optB88-vdW//rev-vdW-DF2 gives the elementary step WF6* + SiI3* → WF5* + SiFI3* on Si-terminated tetragonal WSi2(112) (remark: the same calculation in rev-vdW-DF2 missed its lab check; DFT didn't follow the whole path; further bonds break past the saddle) an activation barrier from reactants adsorbed at infinite separation of 0.85 eV.
rev-vdW-DF2 gives adsorbed SiCl3CH3 on Ni/Si-terminated NiSi(111) (remark: this method missed its lab check on binding energies) a Gibbs adsorption energy within the harmonic approximation at 200 °C and 10 Pa of 0.76 eV, a Gibbs adsorption energy within the harmonic approximation at 300 °C and 10 Pa of 1.00 eV and a Gibbs adsorption energy within the harmonic approximation at 400 °C and 10 Pa of 1.23 eV.
detailed balance with unit sticking on optB88-vdW//rev-vdW-DF2 gives Si2H6 adsorbed on Ru/Si-terminated CsCl-type RuSi(110) (remark: the same calculation in rev-vdW-DF2 missed its lab check on binding energies; an adsorbate has partly split) a log10(k_des/s⁻¹) at 200 °C of -9.0, a log10(k_des/s⁻¹) at 300 °C of -4.3 and a log10(k_des/s⁻¹) at 400 °C of -1.1.
rev-vdW-DF2 gives S in place of one Al atom in the top plane of the Al-terminated Al3Ta(110) surface a z(S) − z(top atoms of clean surface) of -0.06 Å, a S displacement from the ideal lattice site of 0.07 Å, a shortest d(S–Al) of 2.58 Å, a shortest d(S–Ta) of 2.79 Å, a Bader net atomic charge Q(S) of -1.30 e and a maximum displacement of the host atoms of 0.07 Å.
one-shot HSE06 on r²SCAN+rVV10 orbitals and geometries gives a (110)-cut slab of B1-MgO (Fm-3m) with 10 cationic layers and vacuum on both sides (at -2% biaxial strain, bare) (remark: not checked against measurements; the k-mesh can miss a band edge) an average ionization potential of the two surfaces of 5.58 eV, a mean electron affinity of the two faces of 2.02 eV and a calculated E_g (counting any surface states) of 3.6 eV.
rev-vdW-DF2//r²SCAN+rVV10 gives SiH4 on unpassivated InAs(110) (coverage 0.64 per nm², intact) (remark: the same calculation in r2SCAN+rVV10 missed its lab check) a ΔE_ads (negative means binding) of -0.27 eV.
HSE06-D3(BJ)//r²SCAN+rVV10 predicts that bis(ethylcyclopentadienyl)ruthenium adsorbed on a full inhibitor layer of acetylacetone (enol) (bound by Hacac + OH* → C5H7O2* + H2O; 2.8 per nm²) on native copper oxide modeled as Cu2O(100) with 5.6 bridging OH nm⁻² (1.43 nm² cell) (remark: not checked against measurements) has an adsorption energy of the intact molecule, negative when bound of -0.69 eV.
rev-vdW-DF2 predicts that the reaction AlH2F* → AlH2* + F* on Al/Ir-terminated IrAl(110) (remark: this method missed its lab check; the saddle has no imaginary mode on a rigid slab) has a transition-state level on the energy profile, with the gas-phase reactant as zero of -2.02 eV.
B2GP-PLYP-D3(BJ)//ωB97X-D3(BJ) gives the gas-phase dissociative ionization e⁻ + HfBr(NMe2)3 → Hf(NMe2)3 + Br⁺ + 2 e⁻ (remark: not checked against measurements) a thermochemical onset at 0 K of 16.79 eV.
rev-vdW-DF2//r²SCAN+rVV10 gives XeF2/β-Si3N4(0001) with 6.0 F nm⁻² and 6.0 NH nm⁻² (coverage 0.67 per nm², intact) (remark: not checked against measurements; at best metastable, as a reacted form is lower in r2SCAN+rVV10) a ΔE_ads (negative means binding) of -0.37 eV.
PBE0-D3(BJ) predicts that the gas-phase reaction Ta(NEt)(OtBu)3 → Ta(NEt)(OH)(OtBu)2 + Me2C=CH2 (remark: not checked against measurements) has an enthalpy of activation, ΔH‡, at T = 298 K for one step of 229.5 kJ mol⁻¹ and a single-step entropy of the transition state relative to the reactants at 298 K and 1 bar of 12 J/(mol K).
LAK ΔSCF on r²SCAN geometries predicts that an In atom (with a share of the trapped electrons; neighbours O at 2.08, 2.14, 2.23 and 2.28 Å; nearest metal In at 2.76 Å; 2.11 Å from the defect) at an O vacancy holding one H (charge -1; as H on metal; the missing O was bonded to 2 In and 1 Zn; nearest metals In at 1.6 Å, In at 2.1 Å, In at 2.2 Å, Zn at 2.6 Å and Zn at 3.1 Å) in amorphous indium gallium zinc oxide with an atomic ratio of In:Ga:Zn = 3:1:1 (remark: not checked against measurements; a learned potential made the glass; it may ionize in a larger cell; metals trap two of the electrons, and in HSE06 such forms are almost never as stable as charge +1; without the cell's charged background, about 0.2 eV higher per unit of positive charge) has a ΔE_B(In 3d) with respect to the pristine-film In average of -0.43 eV.